Compound & Symmetry & Functional & Result \\
\hline
Sr2Ti3O8 & Cmm2 & r2SCAN, of the electrons alone, at long wavelengths & birefringence 0.020; refractive index 2.295 \\
Hf2WC3 & R-3m & r2SCAN meta-GGA & formation energy -0.67 eV per atom \\